Calculated properties

Formula & Symmetry & Case & Functional & Average volume per atom [Å³/atom] \\
\hline
orthorhombic ZrTiTaVN$_2$ & Pmm2 & 1 + 1 superlattice & PBEsol & 12.6 \\
orthorhombic Co$_2$NiCuIn$_4$ & Pmm2 & - & PBEsol & 15.0 \\